* Mg₂RhH₅ (space group P4/nmm), reaction: emptying_H2: the RPA on a reaction (on r²SCAN's orbitals) average energy to remove all H₂ in the random phase approximation 0.54 eV per molecule
* Mg₃MnScN₄ (space group P2/c): r2SCAN meta-GGA mean atomic volume 12 Å3/atom
* Fe12ThO20 (space group F23): r²SCAN+U ρ 4.19 g/cm3, energy relative to the most stable decomposition products 216 meV atom⁻¹
* Li4O(O2) (space group C2/m): r2SCAN meta-GGA ρ 2.13 g/cm3, energy relative to the most stable decomposition products 21 meV atom⁻¹, cohesive energy 3.82 eV/atom
* DyNiPtO₄ (space group P1): r²SCAN+U E_form -2.0 eV/atom
* Ni₃SnO₅ (space group Cm): r²SCAN+U+rVV10 maximum local magnetic moment 1.68 Bohr magnetons, saturation magnetization 0.00 T, magnetic energy difference ΔE = E_other − EFM (lowest-energy other order) -44 meV per magnetic atom
* CuInGe2P4 (space group I-4), compare: mixture: BEEF-vdW DFT formation energy E_form (BEEF-vdW) -0.129 eV/atom, σ(ΔEf) over the BEEF-vdW ensemble 0.026 eV/atom, ensemble spread of the energy of decomposition into competing phases 2 meV atom⁻¹, fraction of ensemble samples in which its formation from the competing phases is energetically favourable 22 %
* Na₄CdOF₄ (space group I4/mmm): derived from G0W0 from HSE06 Eg(G0W0) − Eg(HSE06) 0.83 eV
* Sc₄Mo₂C₃O₃ (space group P3̄m1): r2SCAN meta-GGA ρ 5.76 g/cm3, cohesive energy 6.66 eV/atom, Fermi-level density of states 0.304 per eV per atom
* Ga2O2(SeO3) (space group P1): r²SCAN+rVV10 magnetic moment per atom 0.0 Bohr magnetons per atom
* Al₃B (space group P2/m): r2SCAN meta-GGA mean atomic volume 14 Å3/atom
* Ni₂ZrRuCl₁₂ (space group P2/c): r²SCAN+U+rVV10 ρ 3.27 g/cm3, energy relative to the most stable decomposition products 6 meV atom⁻¹